DFT results

The reaction [C11H19O2]* + MoCl5 → Cl* + [C11H19O2]MoCl4 at a full inhibitor layer of 2,2,6,6-tetramethyl-3,5-heptanedione (enol) (bound by Hthd + NH2* → C11H19O2* + NH3; 1.7 per nm²) on amorphous Si3N4 with 4.3 NH2 and 4.3 NH per nm² (1.16 nm² cell, gas at 10 Pa) was studied in transition-state theory on optB88-vdW//r2SCAN+rVV10 (remark: not checked against measurements; a structure isn't fully relaxed; from a constrained structure, not a true saddle; its edge-sharing tetrahedra may be unusually reactive; its electronic state is in doubt; one patch of a glass that a learned potential made; the final products' energy is unknown; the slab has a lower form; with estimated vibrations), where its log10 of the net rate per site in s⁻¹ at 250 °C, ignoring competing reactions equals -44.6, its log10 of the net rate per site in s⁻¹ at 400 °C, ignoring competing reactions equals -35.2 and its log10 of the net rate per site in s⁻¹ at 550 °C, ignoring competing reactions equals -29.1.